Computed values

When the reaction Ru(dmbd)(CO)3* + O* → Ru(CO)3* + CH3C(CH2)C(CH2)(CH3)O* on Ru(10-11) (dmbd: 2,3-dimethylbutadiene) is calculated with rev-vdW-DF2 (remark: a much lower path may exist), the Ru-C distance in the transition state (breaking bond) is 3.57 Å, the C-O distance in the transition state (forming bond) is 1.79 Å, the magnitude of the transition state's imaginary frequency (rigid slab) is 287 cm-1, the net Bader charge on the adsorbate in the transition state is -1.88 e and the zero-point correction to the forward barrier is -0.01 eV.